Computed values

Compound; Case; Method; Remark; log10 of the rate constant in s⁻¹ from the adsorbed state at 100 °C; log10 of the rate constant in s⁻¹ from the adsorbed state at 200 °C; log10 of the rate constant in s⁻¹ from the adsorbed state at 300 °C; log10 of the rate constant in s⁻¹ from the adsorbed state at 400 °C
α-cristobalite SiO2(101) with 4.9 single silanols per nm²; "reaction O-Co(iPr-amd)* + HCOOH → O-Co(O2CH)* + HiPr-amd (co-reactant's ligand exchange; following O-H* + Co(iPr-amd)2 → O-Co(iPr-amd)* + HiPr-amd; the grafted Co is bonded to one O and one OH of the surface; iPr-amd = N,N'-diisopropylacetamidinato), 1.63 nm² cell"; transition-state theory on HSE06-D3(BJ)//r²SCAN+rVV10; "r2SCAN+rVV10 missed its lab check on barriers; a lower path may exist; the products lie above the transition state; the reference surface isn't in its lowest form; the reference surface relaxed to a lower form"; 10.6; 11.1; 11.5; 11.7